* YFeC (P42/mmc): DFT-PBEsol density of states within about 0.4 eV of the Fermi level 0.764 states/eV per atom, spin polarisation near the Fermi level -32.76 %, largest spin moment on one atom 1.213 μB
* Hf4TaSe10 (P-3m1), neutral F interstitial, 45-atom cell: r2SCAN+D3(BJ)-ATM density of states within about 0.4 eV of the Fermi level 0.218 states/eV per atom
* Cu<sub>8</sub>ScSn<sub>3</sub> (P3m1), neutral antisite copper on the tin sublattice (next to 12 Cu, 1 Sc and 3 Sn), 36 atoms per supercell: DFT-r2SCAN density of states within about 0.4 eV of the Fermi level 0.317 states/eV per atom
* A15 Nb3Si (Pm-3n), Mg substituting for Si, 1 in 8: DFT-r2SCAN density of states within about 0.4 eV of the Fermi level 1.045 states/eV per atom
* HfN<sub>5</sub>Y<sub>4</sub> (I4/m), boron substitutional on nitrogen (next to 2 Hf and 4 Y), on 1 of 15 sublattice sites: BEEF-vdW density of states within about 0.4 eV of the Fermi level 0.128 states/eV per atom
* AuGe<sub>2</sub>Zr<sub>2</sub> (P4/mbm), titanium substitutional on zirconium, on 1 of 12 sublattice sites: DFT-HSE06 density of states within about 0.4 eV of the Fermi level 0.326 states/eV per atom
* Ba<sub>6</sub>O<sub>2</sub>PbSc (Fm-3m): LAK (remark: doubtful: the average over energy may be far from the value at the Fermi level itself, and can even change the other way) density of states within about 0.4 eV of the Fermi level 1.124 states/eV per atom
* CuV<sub>5</sub> (C2/m), iron substitutional on copper, on 1 of 4 sublattice sites: r2SCAN+SOC density of states within about 0.4 eV of the Fermi level 1.138 states/eV per atom